First-principles data

When Ge<sub>2</sub>Si<sub>3</sub>Sn (Imm2, No. 44) (biaxial ε<sub>∥</sub> = +1%, (001) plane) is calculated with DFT-PBE, the longest distance from Sn to its first shell of neighbours is 2.624 Å and the strain normal to the (001) plane is -0.766 %.
When ordered Sn<sub>1.5</sub>Ge<sub>0.5</sub>SiN<sub>4</sub> (Pm, No. 6) (biaxial ε<sub>∥</sub> = +3%, (001) plane) is calculated with DFT-PBEsol, the longest distance from Sn to its first shell of neighbours is 2.106 Å and the strain normal to the (001) plane is -2.675 %.
We ran r2SCAN+rVV10 on tin monoxide (SnO) (Pmn2<sub>1</sub>, No. 31) (biaxial ε<sub>∥</sub> = -3%, (010) plane) and found that its longest distance from Sn to its first shell of neighbours is 2.127 Å and its strain normal to the (010) plane is 0.978 %.
We ran DFT-PBEsol on ε-Ag3Sn (Pmmn) (+1.5% biaxial strain in the (010) plane) and found that its longest distance from Sn to its first shell of neighbours is 3.004 Å and its strain normal to the (010) plane is -1.298 %.
When ordered Au<sub>3</sub>Sn<sub>0.5</sub>Ge<sub>0.5</sub> (Pmm2, No. 25) (biaxial ε<sub>∥</sub> = -0.8%, (001) plane) is calculated with DFT-PBEsol, the longest distance from Sn to its first shell of neighbours is 2.946 Å and the strain normal to the (001) plane is 1.136 %.
We ran DFT-PBEsol on ordered Sn<sub>0.75</sub>Ge<sub>0.25</sub>O<sub>2</sub> (C2/m, No. 12) (uniaxially strained by -2.4% along [010]) and found that its longest distance from Sn to its first shell of neighbours is 2.090 Å and its mean transverse strain is 0.901 %.
We ran DFT-PBEsol on Au2CuInSn4 (Pmn21) (at 1 GPa) and found that its longest distance from Sn to its first shell of neighbours is 3.497 Å and its change in volume is -1.347 %.
We ran DFT-PBE on Cu2CoSnSe4 (C2) (+1% biaxial strain in the (001) plane) and found that its longest distance from Sn to its first shell of neighbours is 2.649 Å and its strain normal to the (001) plane is -0.822 %.
When CGeSn<sub>2</sub> (I2<sub>1</sub>2<sub>1</sub>2<sub>1</sub>, No. 24) (biaxial ε<sub>∥</sub> = +2.4%, (001) plane) is calculated with DFT-PBEsol, the longest distance from Sn to its first shell of neighbours is 2.787 Å and the strain normal to the (001) plane is -3.137 %.
We ran DFT-r2SCAN on SnGe3Se4 (C2/m) (+1% biaxial strain in the (001) plane) and found that its longest distance from Sn to its first shell of neighbours is 2.964 Å and its strain normal to the (001) plane is -0.599 %.
We ran DFT-PBE on Pb4SnSeTe4 (Imm2) (-1.2% uniaxial strain along [001]) and found that its longest distance from Sn to its first shell of neighbours is 3.241 Å and its mean transverse strain is 0.292 %.
When S<sub>2</sub>Se<sub>2</sub>SnTi (P2/m, No. 10) (biaxial ε<sub>∥</sub> = -2%, (100) plane) is calculated with PBE+D3(BJ), the longest distance from Sn to its first shell of neighbours is 2.704 Å and the strain normal to the (100) plane is 2.764 %.
When Cu<sub>3</sub>Ni<sub>3</sub>Sn<sub>2</sub> (Pm, No. 6) (uniaxially strained by -2% along [001]) is calculated with DFT-PBE, the longest distance from Sn to its first shell of neighbours is 2.776 Å and the mean transverse strain is 0.653 %.
When FeMn<sub>5</sub>Sn<sub>2</sub> (Amm2, No. 38) (at p = 5 GPa) is calculated with DFT-PBEsol, the longest distance from Sn to its first shell of neighbours is 2.688 Å and the change in volume is -2.639 %.
We ran DFT-PBE on Hf<sub>3</sub>O<sub>8</sub>Sn (Amm2, No. 38) (uniaxially strained by -1.5% along [001]) and found that its longest distance from Sn to its first shell of neighbours is 2.084 Å and its mean transverse strain is 0.168 %.
We ran DFT-PBE on ordered SnPtS<sub>3.5</sub>Se<sub>0.5</sub> (Cm, No. 8) (uniaxially strained by -1% along [010]) and found that its longest distance from Sn to its first shell of neighbours is 2.705 Å and its mean transverse strain is 0.248 %.
When Sn4S3Se5 (Cm) (+2% biaxial strain in the (100) plane) is calculated with PBE+D3(BJ), the longest distance from Sn to its first shell of neighbours is 2.747 Å and the strain normal to the (100) plane is -2.315 %.
When zinc hexafluorostannate (ZnSnF<sub>6</sub>) (Pm, No. 6) (biaxial ε<sub>∥</sub> = +2%, (100) plane) is calculated with PBE+D3(BJ), the longest distance from Sn to its first shell of neighbours is 2.105 Å and the strain normal to the (100) plane is -1.086 %.
We ran DFT-PBEsol on Ag<sub>4</sub>NiPdSn<sub>2</sub> (Pm, No. 6) (biaxial ε<sub>∥</sub> = +2%, (001) plane) and found that its longest distance from Sn to its first shell of neighbours is 2.996 Å and its strain normal to the (001) plane is -2.536 %.
When Ag<sub>3</sub>P<sub>7</sub>Sn (P2<sub>1</sub>/m, No. 11) (biaxial ε<sub>∥</sub> = +3%, (001) plane) is calculated with DFT-r2SCAN, the longest distance from Sn to its first shell of neighbours is 2.893 Å and the strain normal to the (001) plane is -1.227 %.
We ran DFT-PBE on Al<sub>2</sub>Sn (Immm, No. 71) (at p = 4 GPa) and found that its longest distance from Sn to its first shell of neighbours is 3.149 Å and its change in volume is -6.119 %.
We ran DFT-PBEsol on C<sub>3</sub>GeSi<sub>3</sub>Sn (C2, No. 5) (biaxial ε<sub>∥</sub> = +1.5%, (001) plane) and found that its longest distance from Sn to its first shell of neighbours is 2.500 Å and its strain normal to the (001) plane is -0.953 %.
When HfO<sub>6</sub>SiSn (P2, No. 3) (at p = 3 GPa) is calculated with DFT-PBEsol, the longest distance from Sn to its first shell of neighbours is 1.919 Å and the change in volume is -4.130 %.
We ran DFT-PBE on ordered Ge<sub>2.5</sub>Sn<sub>0.5</sub>N<sub>4</sub> (Pm, No. 6) (biaxial ε<sub>∥</sub> = -0.5%, (100) plane) and found that its longest distance from Sn to its first shell of neighbours is 2.043 Å and its strain normal to the (100) plane is 0.396 %.